Calculated properties

We ran r2SCAN on N incorporated on the S sublattice (site 1 of 2) in monoclinic Nb2S in C2/m, #12 (1 in 12) and found that its unit-cell parameter a is 13.77 Å, its b-axis lattice constant is 3.347 Å, its lattice parameter c is 9.097 Å, its average distance from the dopant site to its 6 nearest neighbors is 2.330 Å and its change in cell volume per atom is -1.363 %.

We ran LDA on a (001)-oriented monoclinic In2O3 surface in C2/m, #12 (19.8 Å film) and found that its ionisation energy is 6.7 eV. Measurements on In2O3 (Ia-3) find an ionisation energy of 8.15 eV.

When Mn substituting for W in NbWIr6 in P-6m2 (1 in 6) is calculated with PBEsol, the substitution energy E_sub is 1.1 eV.

When a neutral Pt interstitial in Pt3Ag3Te8 in R-3m (28-atom cell, from the pure elements) is calculated with optB88-vdW (remark: doubtful: it includes the strain energy of another functional's geometry), the defect formation enthalpy ΔHf is -0.2 eV.

We ran r2SCAN+SOC on a (110)-oriented orthorhombic CaYPt2 surface in Amm2, #38 (10.0 Å film) and found that its electronic DOS in a window of about ±0.2 eV centered on the Fermi energy is 0.476 states/eV per atom.

We ran PBEsol on the (10-10) surface of KGdTe2 in R-3m (7.7 Å film) and found that its net magnetization is 1.8 μB/atom.

We ran BEEF-vdW on H incorporated on the O sublattice in scheelite HfGeO4 (1 in 16) and found that its computed largest eigenvalue gap in the neighborhood of the Fermi level is 2.392 eV and its computed HOMO-LUMO energy gap ΔEHL is 0.242 eV.

When a (100)-oriented tetragonal Rb2AgAuH6 surface in I4/mmm, #139 (8.7 Å film) is calculated with MS-PBEl, the ionisation energy is 4.8 eV.

We ran PBEsol on In incorporated on the Mg sublattice in orthorhombic SrMg2Rh in Cmcm, #63 (1 in 16) and found that its substitution energy E_sub is -0.5 eV.

We ran r2SCAN+rVV10 on a neutral Ge vacancy (site 4 of 4) in tetragonal Ge3Si2 in I-4m2, #119 (30-atom cell, Ge-rich) and found that its defect formation enthalpy ΔHf is 3.9 eV.

When Ti incorporated on the Zn sublattice in sphalerite (ZnS) (1 in 16) is calculated with PBEsol, the substitution energy E_sub is 0.6 eV.

When orthorhombic Cd2Hg4Zn6Te9Se3 in Fmm2, #42 is calculated with HSE06 (remark: doubtful: it includes the strain energy of another functional's geometry), the mixing enthalpy with respect to Pmm2 CdHg2Zn3Se6 and Pmm2 CdHg2Zn3Te6 is 3.233 meV per atom.

We ran HSE12 on cubic CaMn7O12 in Im-3, #204 (remark: not the ground state) and found that its maximum site-projected spin moment is 3.614 μ_B.

We ran HSE06 on Cu substituting for Zn (site 3 of 3) in Hg3Zn3S4Se2 in Pmm2 (1 in 6) and found that its computed largest eigenvalue gap in the neighborhood of the Fermi level is 0.900 eV and its computed HOMO-LUMO energy gap ΔEHL is 0.000 eV.

When S incorporated on the N sublattice (site 6 of 6) in monoclinic HfTa3N6 in P2_1/m, #11 (1 in 24) is calculated with TASK, the electronic DOS in a window of about ±0.4 eV centered on the Fermi energy is 0.210 states/eV per atom.

We ran N12 on a neutral W vacancy (site 2 of 3) in tetragonal NbW6Mo in P4/mmm, #123 (32-atom cell) and found that its electronic DOS in a window of about ±0.4 eV centered on the Fermi energy is 0.536 states/eV per atom.

We ran HSE06 on the neutral H interstitial in monoclinic In2Al4P5Sb in Cm, #8 (36-atom cell, from the pure elements) (remark: doubtful: it includes the strain energy of another functional's geometry) and found that its defect formation enthalpy ΔHf is 2.1 eV.

We ran r2SCAN on monoclinic MoWPt4Ni3 in Cm, #8 and found that its formation energy per atom is -0.2 eV/atom.

When SbPbF7 in P-1 is calculated with HSE06, the computed largest eigenvalue gap in the neighborhood of the Fermi level is 5.515 eV and the computed HOMO-LUMO energy gap ΔEHL is 5.515 eV.

We ran r2SCAN+SOC on Ag incorporated on the In sublattice in tetragonal Ir3InAl2 in P4/mmm, #123 (1 in 4) and found that its electronic DOS in a window of about ±0.4 eV centered on the Fermi energy is 0.257 states/eV per atom.

When a neutral Pt vacancy in monoclinic Mo9Pt2Ag in P2/m, #10 (24-atom cell) is calculated with PBEsol, the electronic DOS in a window of about ±0.4 eV centered on the Fermi energy is 0.817 states/eV per atom.

We ran HSE12s on Pt substituting for In (6-fold site) in In3Se4 in R-3m (1 in 12) and found that its electronic DOS in a window of about ±0.4 eV centered on the Fermi energy is 0.126 states/eV per atom.

We ran rVV10 on an isolated sheet of monoclinic MgMoO4 in C2/c, #15 (2 layers) and found that its EA is 5.2 eV.

We ran MS-PBEl on L12 TaIr3 in Pm-3m (remark: doubtful: it includes the strain energy of another functional's geometry) and found that its formation energy per atom is -0.7 eV/atom.